We ran r2SCAN meta-GGA on a neutral vacancy on the vanadium sublattice in V$_{7}$S$_{8}$ in P$\bar{1}$, no. 2 (under V-rich growth conditions, 1a site at x = 0, y = 0, z = 0) and found that its defect formation energy is 1.70 eV.
When the (111) surface of EuNi2P4 in Fddd (ending in Eu over 2 P) is calculated with r2SCAN meta-GGA, the moment within spheres of topmost atoms (Eu) is 6.80 μB.
We ran r2SCAN meta-GGA on the (100) facet of α-cupric iodate (terminated by O over O and O, from the bulk band edges) and found that its electron affinity is 5.59 eV.
We ran r²SCAN+rVV10 with HSE06 band edges on a Cl-for-S substitution in Tl$_{4}$SiS$_{4}$ in Cc, no. 9 (Wyckoff position 4a (0.35, 0.35, 0.63)) (remark: further charges may be stable) and found that its transition level above valence band (+1/-1) is 1.85 eV and its transition level below conduction band (+1/-1) is 0.59 eV.